Relaxed structures from a DFT study of an O vacancy near the interface of amorphous Al2O3 on ZnO(11-20)

They can include metastable forms and reference structures, such as a clean host or a free molecule. Learned potentials proposed many of the starting structures, and made any amorphous part.

A periodic cell (Al50O138Zn64), relaxed in r2SCAN:
252
Lattice="11.2082 0 0 0 10.4233 0 0 0 24.4161" pbc="T T T"
Zn 7.51 2.694 0.263
O 3.943 7.149 0.52
O 9.723 1.717 0.608
Zn 3.842 5.15 0.609
O 7.577 10.036 0.591
Zn 9.569 10.188 0.6
O 7.544 4.603 0.711
O 3.791 2.072 0.848
Zn 1.88 2.614 0.817
O 1.885 4.606 0.765
Zn 1.99 7.898 0.773
Zn 7.65 7.91 0.813
O 1.998 9.799 0.826
Zn 3.742 0.064 0.931
Zn 9.31 5.223 0.942
O 9.482 7.254 0.853
O 6.734 2.079 2.195
Zn 4.83 7.808 2.246
Zn 6.74 0.122 2.295
Zn 10.357 2.518 2.274
O 4.733 4.645 2.287
Zn 6.639 5.211 2.261
O 4.884 9.798 2.335
O 1.05 1.96 2.408
Zn 4.891 2.68 2.396
O 10.415 4.514 2.383
O 1.13 7.177 2.442
O 6.686 7.206 2.357
Zn 10.486 7.808 2.436
O 10.385 9.764 2.361
Zn 1.033 10.396 2.365
Zn 1.042 5.227 2.466
O 3.912 1.972 3.948
O 9.478 1.966 3.945
Zn 7.619 2.627 3.859
O 7.589 4.599 3.922
Zn 3.873 5.236 3.948
O 3.914 7.212 3.899
O 7.614 9.798 3.903
Zn 2.035 2.578 3.996
O 2.026 4.557 4.012
Zn 9.463 5.172 4
O 9.488 7.152 4.003
Zn 2.051 7.843 4.028
Zn 7.626 7.813 3.963
O 2.034 9.812 3.997
Zn 3.908 10.411 3.95
Zn 9.48 10.412 3.971
O 6.716 1.97 5.517
Zn 6.692 5.202 5.546
Zn 4.84 7.807 5.537
Zn 6.71 10.414 5.54
O 1.095 1.962 5.614
Zn 4.85 2.6 5.561
Zn 10.431 2.575 5.557
O 4.82 4.579 5.551
O 10.433 4.552 5.598
Zn 1.086 5.188 5.625
O 1.102 7.168 5.623
O 6.701 7.179 5.586
Zn 10.438 7.791 5.596
O 4.843 9.782 5.558
O 10.426 9.772 5.588
Zn 1.082 10.408 5.602
Zn 7.657 2.564 7.141
O 7.643 4.542 7.142
O 9.524 1.935 7.194
O 3.913 1.957 7.17
Zn 2.042 2.579 7.226
O 2.034 4.556 7.232
Zn 3.896 5.19 7.174
Zn 9.512 5.16 7.232
O 9.507 7.14 7.206
O 3.906 7.166 7.158
Zn 2.039 7.792 7.235
Zn 7.646 7.786 7.196
O 2.03 9.769 7.209
O 7.643 9.761 7.152
Zn 3.896 10.402 7.159
Zn 9.509 10.38 7.229
O 6.746 1.925 8.783
Zn 10.465 2.533 8.812
Zn 4.886 2.574 8.762
O 10.451 4.51 8.841
O 4.845 4.554 8.789
Zn 6.718 5.166 8.751
O 6.715 7.143 8.829
Zn 4.852 7.791 8.763
Zn 10.463 7.764 8.796
O 10.443 9.739 8.85
O 4.846 9.764 8.76
Zn 1.089 10.396 8.821
Zn 6.722 10.368 8.785
O 1.141 1.952 8.869
Zn 1.103 5.151 8.863
O 1.121 7.135 8.86
O 7.678 4.486 10.309
Zn 3.87 10.41 10.338
O 9.577 1.832 10.437
O 3.973 1.969 10.384
Zn 7.72 2.507 10.381
Zn 3.899 5.161 10.387
O 3.934 7.141 10.381
O 9.54 7.082 10.387
Zn 7.682 7.739 10.425
O 2.023 9.738 10.405
O 7.673 9.705 10.361
Zn 2.099 2.578 10.485
O 2.03 4.568 10.495
Zn 9.549 5.089 10.505
Zn 2.066 7.77 10.452
Zn 9.554 10.262 10.55
O 4.901 9.786 11.896
Zn 10.608 2.366 12.013
Zn 4.893 2.528 12.036
O 4.913 4.557 12.049
Zn 6.822 5.1 11.966
Zn 10.447 7.633 12.041
Zn 4.869 7.81 11.981
O 6.793 1.867 12.071
O 10.522 4.338 12.093
Zn 1.159 10.293 12.135
Zn 6.8 10.258 12.073
O 1.301 1.838 12.152
Zn 1.14 5.111 12.242
O 6.704 7.082 12.166
O 1.183 7.183 12.219
O 10.499 9.613 12.211
O 9.221 6.496 13.118
O 7.989 4.172 13.154
O 8.046 9.249 13.162
O 2.622 9.496 13.211
O 2.531 4.218 13.347
O 3.698 6.907 13.314
O 9.293 1.563 13.428
O 3.752 1.668 13.372
Al 7.745 2.492 13.478
Al 3.996 5.185 13.47
Al 7.849 7.536 13.502
Al 2.229 7.844 13.549
Al 4.139 10.373 13.482
Al 2.2 2.466 13.747
Al 9.656 4.825 13.664
Al 9.547 9.932 13.919
O 0.592 2.889 14.404
O 0.169 5.531 14.379
O 5.532 10.047 14.429
O 11.061 0.244 14.623
O 9.823 8.283 14.835
Al 10.398 1.957 14.864
O 6.76 2.089 14.881
O 5.016 4.936 14.894
O 9.472 3.683 15.111
O 1.301 8.139 15.071
O 7.406 7.11 15.195
Al 11.097 7.071 15.173
Al 6.768 0.314 15.394
Al 1.221 4.339 15.404
O 8.525 10.411 15.493
O 2.4 0.386 15.729
O 2.615 3.014 15.719
Al 0.968 9.867 15.726
O 2.626 5.541 15.758
Al 5.958 6.211 15.88
Al 3.847 4.226 16.183
O 4.898 7.629 16.246
Al 8.828 7.654 16.222
Al 6.444 3.109 16.319
O 6.924 4.834 16.542
O 10.162 1.784 16.624
O 10.23 6.598 16.633
Al 3.201 1.514 16.828
O 4.751 2.762 16.843
Al 9.804 3.515 16.862
O 0.268 4.294 16.943
Al 3.356 6.738 16.981
Al 9.455 0.159 17.055
O 6.331 10.394 17.056
O 11.053 9.675 17.215
O 7.558 2.421 17.414
O 4.5 5.385 17.469
O 8.522 8.642 17.596
Al 5.035 9.066 17.573
O 3.967 0.062 17.815
O 1.655 6.816 17.758
Al 0.109 5.879 18.014
O 9.148 4.487 18.239
Al 7.456 5.186 18.211
Al 7.114 1.017 18.297
O 2.186 1.615 18.401
O 3.834 7.897 18.362
O 8.766 0.517 18.687
O 2.763 4.149 18.87
Al 7.529 7.89 18.872
Al 11.104 9.019 18.889
Al 4.494 4.479 19.015
Al 1.314 3.041 19.088
O 10.645 7.303 19.14
O 6.125 9.027 19.139
Al 2.855 0.138 19.158
O 6.274 4.144 19.16
Al 2.34 7.653 19.157
O 1.639 9.258 19.291
O 10.864 2.362 19.355
O 0.384 4.742 19.459
Al 9.963 3.917 19.783
O 6.309 1.391 19.907
Al 9.725 1.208 20.113
O 8.664 2.704 20.331
O 10.454 9.915 20.267
Al 6.984 3.083 20.435
Al 5.715 10.183 20.445
O 2.194 6.638 20.5
O 8.151 7.74 20.541
O 3.912 10.279 20.643
Al 2.309 4.79 20.657
Al 9.782 6.941 20.669
O 4.194 4.714 20.763
O 1.769 3.007 20.865
O 9.449 5.205 20.929
O 6.873 4.325 21.753
O 11.033 7.558 21.797
O 6.626 9.619 21.85
O 10.175 1.169 22.011
Al 10.908 9.925 22.016
O 1.401 0.154 22.083
Al 5.292 5.045 22.084
Al 7.105 7.759 22.133
Al 1.663 1.964 22.219
O 5.465 6.808 22.154
Al 1.61 7.058 22.162
Al 3.15 10.095 22.338
O 1.843 5.238 22.365
Al 8.621 4.906 22.517
O 2.936 8.251 22.541
O 3.323 1.569 22.715
O 8.462 6.746 22.819
O 8.769 3.272 23.142
Al 10.131 2.269 23.397
Al 4.579 7.897 23.41
O 0.692 2.799 23.507
O 4.643 4.154 23.5
O 10.191 9.182 23.47
O 10.309 5.281 23.61
Al 10.244 7.311 23.568
O 4.515 9.791 23.58
Al 6.362 10.14 23.614
O 6.131 1.548 23.652
Al 4.568 2.38 23.673
Al 0.853 5.014 23.77
O 6.386 8.227 23.824
O 0.893 6.941 23.933

A periodic cell (Al50O138Zn64, charge +1, net moment 1 μB), relaxed in r2SCAN:
252
Lattice="11.2082 0 0 0 10.4233 0 0 0 24.4161" pbc="T T T"
Zn 7.587 2.721 0.293
O 3.969 7.203 0.517
O 9.67 1.815 0.632
O 7.591 4.666 0.596
Zn 3.862 5.212 0.643
O 7.593 10.113 0.632
Zn 9.575 10.267 0.643
O 2.016 9.863 0.748
O 1.908 4.677 0.772
Zn 2.022 7.952 0.792
O 3.833 2.122 0.867
Zn 1.936 2.695 0.865
O 9.484 7.298 0.854
Zn 7.67 8.011 0.89
Zn 3.753 0.119 0.988
Zn 9.332 5.288 0.981
O 6.763 2.135 2.167
Zn 6.686 5.225 2.204
Zn 1.066 -0.001 2.338
Zn 10.386 2.56 2.317
O 4.777 4.683 2.28
Zn 4.854 7.835 2.281
O 4.909 9.825 2.34
Zn 6.747 0.184 2.353
O 1.065 1.986 2.392
Zn 4.924 2.725 2.433
O 10.443 4.553 2.37
O 1.146 7.223 2.418
O 6.702 7.217 2.354
O 10.412 9.806 2.353
Zn 1.063 5.276 2.497
Zn 10.503 7.853 2.453
O 3.923 1.979 3.935
O 9.486 1.974 3.941
Zn 7.636 2.647 3.866
O 7.607 4.616 3.873
O 3.918 7.22 3.892
O 7.633 9.802 3.902
Zn 9.497 0 3.984
Zn 2.048 2.585 4.004
O 2.051 4.564 4.002
Zn 3.899 5.247 3.953
Zn 9.478 5.189 4.008
O 9.499 7.165 3.984
Zn 7.636 7.817 3.977
Zn 2.063 7.856 4.035
O 2.046 9.824 3.962
Zn 3.92 10.422 3.97
O 6.715 1.957 5.485
O 4.834 4.566 5.543
Zn 6.703 5.189 5.517
Zn 4.843 7.795 5.545
Zn 6.718 10.402 5.547
O 1.097 1.95 5.594
Zn 4.853 2.591 5.563
Zn 10.437 2.567 5.561
O 10.446 4.542 5.581
Zn 1.099 5.178 5.622
O 1.103 7.155 5.6
O 6.7 7.163 5.57
Zn 10.445 7.783 5.594
O 4.855 9.767 5.553
O 10.437 9.761 5.583
Zn 1.091 10.399 5.582
Zn 7.649 2.542 7.114
O 7.643 4.518 7.118
O 3.899 7.142 7.15
Zn 3.893 10.379 7.146
O 3.904 1.932 7.153
O 9.511 1.908 7.176
Zn 2.039 2.56 7.206
O 2.037 4.534 7.228
Zn 9.509 5.141 7.206
Zn 3.898 5.168 7.162
O 9.5 7.118 7.186
Zn 2.035 7.769 7.217
Zn 7.641 7.762 7.18
O 2.028 9.745 7.19
O 7.642 9.735 7.156
Zn 9.505 10.357 7.217
O 6.725 1.887 8.748
Zn 4.871 2.55 8.736
Zn 6.699 5.138 8.709
O 1.119 1.925 8.844
Zn 10.45 2.507 8.779
O 4.831 4.525 8.791
O 10.447 4.481 8.819
Zn 1.097 5.128 8.844
O 1.109 7.107 8.842
O 6.694 7.112 8.805
Zn 10.458 7.742 8.764
Zn 4.835 7.763 8.752
O 4.834 9.734 8.756
Zn 6.709 10.332 8.774
Zn 1.067 10.371 8.778
O 10.422 9.714 8.858
Zn 7.698 2.5 10.309
O 7.644 4.475 10.301
Zn 3.82 10.39 10.287
O 9.546 1.81 10.419
O 3.94 1.945 10.361
Zn 2.075 2.556 10.429
Zn 3.881 5.146 10.369
Zn 9.52 5.069 10.438
O 3.916 7.12 10.385
O 9.524 7.057 10.36
Zn 7.662 7.684 10.381
Zn 2.055 7.758 10.411
O 1.968 9.723 10.398
O 7.657 9.653 10.384
O 2.013 4.543 10.507
Zn 9.526 10.248 10.526
Zn 10.588 2.373 11.948
Zn 6.775 5.083 11.941
O 4.832 9.768 11.868
O 6.753 1.828 11.996
Zn 4.859 2.511 11.984
Zn 10.433 7.61 11.983
Zn 4.835 7.787 11.98
Zn 6.734 10.217 12.005
O 1.266 1.82 12.126
O 10.491 4.336 12.06
O 4.86 4.538 12.075
Zn 1.076 10.263 12.083
Zn 1.111 5.13 12.185
O 6.683 7.079 12.159
O 1.159 7.186 12.194
O 10.388 9.578 12.283
O 7.946 4.137 13.147
O 9.201 6.522 13.112
O 2.52 9.508 13.22
O 3.663 6.897 13.345
O 9.275 1.552 13.422
O 3.718 1.665 13.358
Al 7.718 2.435 13.366
O 2.456 4.248 13.443
O 7.843 9.313 13.399
Al 4.057 10.351 13.425
Al 3.973 5.175 13.502
Al 7.786 7.511 13.514
Al 2.184 7.837 13.535
Al 9.615 4.833 13.588
Al 2.157 2.443 13.669
Al 9.501 9.899 13.967
O 0.179 5.556 14.324
O 0.591 2.867 14.398
O 5.354 9.928 14.438
O 10.988 0.241 14.701
O 6.786 1.889 14.77
Al 10.372 1.98 14.817
O 5.021 4.806 14.902
O 9.697 8.24 14.915
O 9.521 3.748 15.064
O 7.373 6.879 15.145
Al 11.024 7.06 15.13
O 1.217 8.132 15.054
Al 6.786 0.055 15.196
Al 1.336 4.389 15.249
O 8.549 10.401 15.58
O 2.594 3.003 15.738
Al 0.93 9.829 15.728
O 2.348 0.331 15.815
O 2.711 5.557 15.777
Al 5.959 6.05 15.938
Al 6.309 2.889 16.103
Al 3.84 4.177 16.208
Al 8.723 7.432 16.238
O 4.922 7.547 16.241
O 6.91 4.571 16.517
O 10.158 1.929 16.643
Al 10.097 3.706 16.717
O 10.251 6.564 16.654
Al 3.166 1.501 16.817
O 4.707 2.657 16.793
O 0.465 4.433 16.863
O 6.289 10.246 16.875
Al 9.523 0.333 17
Al 3.44 6.719 16.996
O 10.993 9.714 17.26
O 7.302 2.27 17.487
O 4.61 5.337 17.466
Al 5.041 9.043 17.48
O 7.86 7.773 17.655
O 4.003 0.071 17.843
O 1.766 6.926 17.771
Al 7.52 3.951 18.024
Al 0.237 5.989 17.99
O 9.211 4.311 18.139
Al 6.831 0.767 18.313
O 2.239 1.682 18.448
O 4.008 7.866 18.438
O 8.533 0.035 18.513
O 2.847 4.239 18.943
Al 0 9.104 18.93
Al 7.838 8.773 19.022
Al 4.582 4.546 19.08
O 10.662 7.413 19.131
Al 2.919 0.215 19.203
Al 1.404 3.124 19.151
Al 2.474 7.715 19.193
O 6.197 9.485 19.175
O 6.319 4.078 19.277
O 1.726 9.309 19.308
O 0.389 4.788 19.36
O 10.952 2.395 19.462
Al 10.021 3.977 19.747
O 6.297 1.491 20.028
O 8.671 2.691 20.229
O 10.461 10.033 20.25
Al 9.879 1.331 20.352
O 2.222 6.686 20.512
O 8.208 7.947 20.524
Al 7.01 3.07 20.645
Al 5.676 10.366 20.634
Al 9.785 7.031 20.686
O 3.902 10.361 20.717
O 4.296 4.813 20.816
Al 2.451 4.861 20.751
O 1.832 3.109 20.922
O 9.479 5.265 20.875
O 6.94 4.409 21.824
O 11.087 7.754 21.76
O 6.684 9.712 21.905
O 1.416 0.213 22.089
O 10.224 1.171 22.105
Al 10.959 9.881 22.051
Al 5.372 5.136 22.164
O 5.528 6.9 22.158
Al 1.647 7.142 22.181
Al 7.156 7.863 22.161
Al 1.703 2.028 22.262
O 1.897 5.326 22.404
Al 3.149 10.154 22.426
Al 8.708 4.972 22.541
O 2.977 8.313 22.551
O 8.57 6.848 22.711
O 3.35 1.625 22.755
O 8.846 3.292 23.016
Al 4.629 7.965 23.441
Al 10.182 2.33 23.453
O 0.721 2.859 23.528
O 4.672 4.217 23.52
O 10.188 9.242 23.514
O 6.176 1.622 23.608
O 10.329 5.345 23.591
Al 10.257 7.393 23.602
O 4.561 9.847 23.604
Al 4.607 2.443 23.707
Al 6.397 10.21 23.674
Al 0.877 5.093 23.793
O 6.448 8.283 23.845
O 0.892 7.022 23.918

A periodic cell (Al50O138Zn64), relaxed in r2SCAN:
252
Lattice="11.2082 0 0 0 10.4233 0 0 0 24.4161" pbc="T T T"
Zn 7.518 2.702 0.26
O 3.924 7.162 0.517
O 9.649 1.736 0.596
Zn 3.812 5.163 0.626
O 7.545 10.046 0.598
Zn 9.538 10.2 0.596
O 7.533 4.614 0.701
Zn 1.85 2.623 0.798
O 1.849 4.624 0.756
O 9.45 7.279 0.832
Zn 1.972 7.916 0.768
Zn 7.614 7.929 0.816
O 1.981 9.818 0.807
Zn 3.727 0.074 0.938
O 3.771 2.083 0.858
Zn 9.291 5.25 0.94
O 6.716 2.088 2.191
Zn 6.719 0.132 2.309
Zn 10.332 2.524 2.26
O 4.716 4.654 2.292
Zn 6.626 5.21 2.259
Zn 4.812 7.81 2.257
O 4.866 9.8 2.336
O 10.369 9.773 2.346
O 1.025 1.97 2.396
Zn 4.875 2.688 2.404
O 10.395 4.523 2.369
O 1.111 7.185 2.431
O 6.668 7.207 2.359
Zn 10.463 7.816 2.424
Zn 1.019 10.404 2.357
Zn 1.023 5.232 2.475
O 9.468 1.966 3.936
Zn 7.608 2.626 3.857
O 7.577 4.599 3.918
O 3.9 7.21 3.907
O 7.605 9.795 3.901
O 3.898 1.97 3.951
Zn 2.019 2.574 3.988
O 2.014 4.555 4.008
Zn 3.863 5.234 3.963
Zn 9.451 5.171 4
O 9.48 7.153 3.997
Zn 2.035 7.84 4.027
Zn 7.614 7.81 3.969
O 2.019 9.811 3.984
Zn 3.896 10.409 3.958
Zn 9.472 10.41 3.97
O 6.71 1.96 5.51
Zn 6.707 10.402 5.549
O 1.092 1.952 5.609
Zn 4.843 2.59 5.566
Zn 10.427 2.565 5.551
O 10.427 4.544 5.589
O 4.814 4.57 5.558
Zn 1.082 5.178 5.633
Zn 6.687 5.194 5.553
O 1.098 7.158 5.624
O 6.698 7.171 5.595
Zn 4.834 7.796 5.551
Zn 10.432 7.781 5.6
O 4.84 9.771 5.554
O 10.422 9.762 5.579
Zn 1.079 10.397 5.603
Zn 7.66 2.549 7.133
O 7.643 4.528 7.142
O 3.916 1.939 7.173
O 9.527 1.918 7.188
Zn 2.046 2.56 7.224
O 2.035 4.538 7.231
Zn 9.513 5.145 7.232
Zn 3.898 5.171 7.197
O 3.911 7.148 7.175
O 9.512 7.126 7.214
Zn 2.041 7.771 7.243
Zn 7.647 7.769 7.213
O 2.034 9.75 7.2
O 7.648 9.743 7.151
Zn 3.901 10.383 7.167
Zn 9.514 10.361 7.232
O 6.754 1.898 8.766
Zn 10.478 2.509 8.806
Zn 4.895 2.55 8.768
O 4.847 4.53 8.806
O 10.461 4.488 8.832
Zn 6.718 5.147 8.757
Zn 10.471 7.738 8.815
Zn 4.862 7.76 8.79
O 4.863 9.733 8.751
O 10.453 9.715 8.846
Zn 6.738 10.338 8.798
Zn 1.101 10.368 8.824
O 1.152 1.925 8.866
Zn 1.117 5.123 8.876
O 1.131 7.107 8.87
O 6.731 7.123 8.853
O 7.676 4.47 10.315
Zn 3.896 10.367 10.34
O 9.597 1.815 10.435
O 3.991 1.927 10.385
Zn 7.737 2.489 10.352
Zn 3.921 5.124 10.438
O 3.956 7.102 10.409
O 9.56 7.053 10.415
O 2.046 9.703 10.394
O 7.7 9.669 10.365
Zn 2.12 2.529 10.487
O 2.049 4.521 10.498
Zn 9.551 5.061 10.492
Zn 2.089 7.737 10.462
Zn 7.697 7.703 10.466
Zn 9.576 10.241 10.555
O 4.927 9.719 11.878
O 6.805 1.818 12.014
Zn 10.652 2.356 12.001
Zn 4.904 2.486 12.047
Zn 6.814 5.074 11.986
Zn 4.881 7.732 12.038
O 1.325 1.778 12.149
O 10.538 4.334 12.075
O 4.912 4.504 12.09
Zn 10.472 7.595 12.073
Zn 1.204 10.229 12.141
Zn 6.816 10.202 12.081
Zn 1.173 5.084 12.229
O 1.23 7.148 12.23
O 6.733 7.053 12.224
O 10.533 9.579 12.203
O 8.015 4.127 13.128
O 9.228 6.5 13.189
O 8.09 9.233 13.184
O 2.679 9.407 13.198
O 9.315 1.534 13.405
O 3.762 1.604 13.366
Al 7.764 2.439 13.398
O 2.49 4.169 13.409
O 3.768 6.777 13.383
Al 4.175 10.315 13.467
Al 9.67 4.819 13.638
Al 4.034 5.029 13.607
Al 7.848 7.533 13.585
Al 2.307 7.754 13.575
Al 2.205 2.38 13.773
Al 9.605 9.919 13.903
O 0.228 5.549 14.335
O 0.588 2.871 14.363
O 5.592 9.983 14.376
O 11.113 0.256 14.593
Al 10.406 1.939 14.83
O 6.786 2.014 14.793
O 9.95 8.33 14.847
O 4.966 4.249 14.884
O 9.53 3.716 15.081
O 1.38 8.119 15.086
Al 11.16 7.067 15.157
Al 6.812 0.27 15.348
Al 1.321 4.357 15.267
O 7.533 7.28 15.339
O 8.576 10.406 15.511
O 2.441 0.397 15.686
O 2.765 5.561 15.691
Al 1.014 9.862 15.698
O 2.546 2.997 15.766
Al 6.139 3.226 15.928
Al 3.793 4.177 16.28
O 4.93 7.703 16.294
Al 8.98 7.795 16.286
O 6.861 4.882 16.473
O 10.177 1.831 16.604
Al 6.366 6.625 16.612
O 10.315 6.64 16.646
Al 10.055 3.59 16.758
Al 3.17 1.514 16.855
O 0.415 4.393 16.859
O 4.657 2.706 16.952
Al 3.454 6.76 16.974
O 6.325 10.419 17.008
Al 9.486 0.2 17.083
O 11.136 9.754 17.202
O 7.233 2.563 17.308
O 4.519 5.385 17.521
Al 5.036 9.111 17.607
O 1.753 6.828 17.732
O 8.802 8.807 17.707
O 3.938 0.067 17.838
Al 7.466 4.183 17.945
Al 0.217 5.918 17.989
O 9.202 4.345 18.14
Al 6.985 1.101 18.256
O 2.147 1.598 18.429
O 3.9 7.91 18.436
O 8.679 0.73 18.619
Al 7.504 8.076 18.749
Al 11.081 9.02 18.845
O 2.778 4.133 18.904
Al 4.508 4.465 19.047
Al 1.329 3.033 19.131
O 10.702 7.288 19.133
O 6.16 9.229 19.145
Al 2.827 0.131 19.181
Al 2.375 7.662 19.161
O 6.28 4.12 19.252
O 1.621 9.243 19.311
O 10.875 2.361 19.406
O 0.385 4.731 19.391
Al 9.983 3.929 19.759
O 6.276 1.471 19.951
Al 9.673 1.24 20.094
O 10.375 9.93 20.2
O 8.632 2.77 20.304
O 8.078 7.676 20.407
O 2.185 6.634 20.494
Al 5.697 10.273 20.489
Al 6.961 3.098 20.579
Al 9.753 6.961 20.624
Al 2.337 4.799 20.687
O 3.893 10.309 20.668
O 4.204 4.71 20.796
O 1.765 3.038 20.902
O 9.472 5.219 20.899
O 6.87 4.379 21.828
O 11.006 7.629 21.763
O 6.64 9.645 21.848
O 1.362 0.158 22.047
O 10.111 1.157 21.981
Al 10.864 9.913 21.96
Al 5.278 5.077 22.124
O 5.433 6.838 22.135
Al 1.583 7.092 22.139
Al 7.08 7.777 22.075
Al 1.633 1.96 22.227
Al 3.116 10.106 22.348
O 1.819 5.271 22.375
Al 8.649 4.939 22.501
O 2.913 8.268 22.54
O 3.286 1.568 22.742
O 8.477 6.804 22.736
O 8.771 3.293 23.106
Al 10.1 2.252 23.378
Al 4.564 7.915 23.408
O 0.654 2.755 23.514
O 4.614 4.166 23.517
Al 10.206 7.362 23.543
O 10.152 9.219 23.45
O 6.115 1.566 23.626
O 10.28 5.319 23.593
O 4.505 9.801 23.577
Al 6.351 10.147 23.613
Al 4.544 2.389 23.684
Al 0.826 5.087 23.779
O 6.379 8.229 23.8
O 0.854 6.988 23.914
